trigonal Zr2CCl2 (space group P-3m1, trigonal), NSP calculation | r2SCAN+rVV10 | mass per unit volume: 4.82 g/cm3 | cohesive energy: 6.25 eV/atom | density of states at the Fermi level: 0.281 per eV per atom
orthorhombic FePrB4 (space group Cmmm, orthorhombic) | PBE | ΔEf: -0.41 eV/atom
hexagonal GaIn3Ti5 (space group P63/mcm, hexagonal) | PBE | computed electronic band gap: 0.00 eV
orthorhombic NiCo2Sc3C3 (space group Cccm, orthorhombic) | r²SCAN | net spin moment: 0.00 μB/atom
orthorhombic Bi2SnK2 (space group Ibam, orthorhombic) | PBE | net spin moment: 0.00 μB/atom
MnP-type tungsten phosphide | PBE | ΔEf: -0.39 eV/atom
monoclinic Mn3Cu2O8 (space group C2/m, monoclinic) | r²SCAN | mass per unit volume: 5.36 g/cm3 | formation energy with respect to competing phases: 12 meV/atom | cohesive energy: 4.70 eV/atom [experimental value: density = 5.23 g/cm³ (monoclinic, single crystal, directly measured density, not X-ray)]
tetragonal AuCsBr2Cl (space group I4/mmm, tetragonal) | r2SCAN+rVV10 | ΔEf: -1.13 eV/atom